Computed values

- SiGe (F-43m) with V on 3.12% of the Ge sites (7.3×10²⁰ cm⁻³), ordered alloy, periodic array of neutral dopants, at the undoped r2SCAN lattice, no spin-orbit coupling: LAK on r2SCAN geometries (remark: not checked against measurements) share of the conduction band edge on V 15 %, spin splitting of the conduction band edge (minority minus majority) -0.078 eV